{"formula": "Rb₂MgGeSe₄", "sg": "C2", "xc": "r2SCAN+rVV10", "magnetic moment [μB per atom]": 0.0}
{"formula": "holmium digallide", "sg": "P6/mmm", "xc": "DFT (r2SCAN)", "remark": "4f moments left out", "magnetic moment [μB per atom]": 0.0}
{"formula": "BeGa₂Te₄ (beryllium gallium telluride)", "sg": "I4̄", "xc": "r2SCAN+rVV10", "magnetic moment [μB per atom]": 0.0}
{"formula": "KIBr₂Cl₂", "sg": "Ima2", "xc": "r2SCAN+rVV10", "magnetic moment [μB per atom]": 0.0}
{"formula": "CsBa₃Ge₄ (cesium barium germanide)", "sg": "Pmm2", "xc": "DFT (r2SCAN)", "magnetic moment [μB per atom]": 0.0}
{"formula": "Li₂Pb intermetallic", "sg": "Cmcm", "xc": "DFT-PBE", "magnetic moment [μB per atom]": 0.0}
{"formula": "Hf₂ZrZnN (hafnium zirconium zinc nitride)", "sg": "Cmcm", "xc": "r2SCAN+rVV10", "magnetic moment [μB per atom]": 0.0}
{"formula": "ScRu₂Sn intermetallic", "sg": "Fm3̄m", "xc": "DFT (r2SCAN)", "magnetic moment [μB per atom]": 0.0}
{"formula": "caesium platinide", "sg": "P3̄m1", "xc": "HSE06+D3", "magnetic moment [μB per atom]": 0.0}
{"formula": "PdB", "sg": "Cmcm", "xc": "DFT (r2SCAN)", "magnetic moment [μB per atom]": 0.0}
{"formula": "Cd₅Te₄Cl₂", "sg": "R3m", "xc": "r2SCAN+rVV10", "magnetic moment [μB per atom]": 0.0}
{"formula": "Hf₂Mo₃Zn intermetallic", "sg": "R3̄m", "xc": "DFT (r2SCAN)", "magnetic moment [μB per atom]": 0.0}
{"formula": "SrBe3P3", "sg": "Pm-3n", "xc": "DFT-PBEsol", "magnetic moment [μB per atom]": 0.0}
{"formula": "CaMg2Br6", "sg": "P-31m", "xc": "r2SCAN+rVV10", "magnetic moment [μB per atom]": 0.0}
{"formula": "Ge₂TeI₂", "sg": "P3̄m1", "xc": "r2SCAN+D4", "magnetic moment [μB per atom]": 0.0}
{"formula": "Sb2O2(CO3)", "sg": "C2221", "xc": "r2SCAN+rVV10", "magnetic moment [μB per atom]": 0.0}
{"formula": "KBaNbO₄ (potassium barium niobium oxide)", "sg": "I4mm", "xc": "DFT (r2SCAN)", "magnetic moment [μB per atom]": 0.0}
{"formula": "Li₂B₅N₅(BH₄)₂", "sg": "P1", "xc": "r2SCAN+rVV10", "magnetic moment [μB per atom]": 0.0}
{"formula": "Zr2SiH", "sg": "I4/mcm", "xc": "DFT-PBEsol", "magnetic moment [μB per atom]": 0.0}
{"formula": "HfMoB", "sg": "Cmcm", "xc": "DFT (r2SCAN)", "magnetic moment [μB per atom]": 0.0}
{"formula": "Ni₈Bi₈SI₂", "sg": "Pmmn", "xc": "r2SCAN+rVV10", "magnetic moment [μB per atom]": 0.0}
{"formula": "Zn(CN)2", "sg": "P-43m", "xc": "DFT (r2SCAN)", "magnetic moment [μB per atom]": 0.0}
{"formula": "CsCl-type MgHg", "xc": "DFT (r2SCAN)", "magnetic moment [μB per atom]": 0.0}
{"formula": "La₃Ir₄Ge₄ (lanthanum iridium germanide)", "sg": "I4̄3m", "xc": "DFT (r2SCAN)", "magnetic moment [μB per atom]": 0.1}